First-principles data

r2SCAN predicts that In2AgLiTe4 (#82) (remark: doubtful) has a one-third of the trace of the high-frequency dielectric tensor of 7.711 and a directionally averaged long-wavelength refractive index of 2.777. WC predicts that CdBe3S2Se2 (#160) (keeping the Be3ZnS2Se2 lattice) has a calculated direct band gap of 1.591 eV.